Calculations on a N atom occupying an O lattice site (N$_{O}$) in monoclinic ZrO$_2$ (space group P2$_1$/c, #14) (3-coordinate O site, mean O–Zr bond length 2.09 Å, spin-only moments 1 μB (charge +2) and 0 μB (charge +1), charge +2 in a higher-lying local minimum) with DFT-HSE06 (remark: one charge is never the lowest (negative U)) yield a transition level above valence band (+2/+1) of 1.68 eV and a transition level below conduction band (+2/+1) of 3.61 eV.
Calculations on a Mn atom occupying a Si lattice site (Mn$_{Si}$) in ZrSiO$_4$ (space group I4$_1$/amd, #141) with DFT-HSE06 (remark: less sure for a partly filled d or f shell; the host's gap may be too narrow; this method missed its lab check) yield a transition level above valence band (+1/0) of 1.78 eV, a transition level below conduction band (+1/0) of 4.68 eV, a transition level above valence band (0/-1) of 2.92 eV, a transition level below conduction band (0/-1) of 3.53 eV, a transition level above valence band (-1/-2) of 4.28 eV and a transition level below conduction band (-1/-2) of 2.18 eV.
Calculations on a Ba atom occupying a Zn lattice site (Ba$_{Zn}$) in ordered inverse spinel Zn$_2$SnO$_4$ (space group P4$_1$22, #91) (Wyckoff 4c, CN = 4 (O), d$_{avg}$ = 1.99 Å) with DD-RSH-CAM (remark: the host's gap may be too wide) yield a transition level above valence band (+2/+1) of 0.97 eV, a transition level below conduction band (+2/+1) of 3.81 eV, a transition level above valence band (+1/0) of 1.21 eV and a transition level below conduction band (+1/0) of 3.57 eV.
Calculations on Sb on Zn's site in Zn4SeS3 (space group P-43m) (an ordered alloy) with r²SCAN with HSE06 band edges (remark: the host's gap may be too narrow) yield a transition level above valence band (+2/+1) of 0.37 eV, a transition level below conduction band (+2/+1) of 2.66 eV, a transition level above valence band (+1/0) of 2.08 eV, a transition level below conduction band (+1/0) of 0.96 eV, a transition level above valence band (0/-1) of 2.71 eV and a transition level below conduction band (0/-1) of 0.32 eV.